First-principles data

DFT (r2SCAN) gives Fe4Ni3(01-1) surface (P-1) a surface energy of 2.45 J/m².

DFT (r2SCAN) predicts that PtAg3(111) surface (Pm-3m) has a surface energy of 1.08 J/m².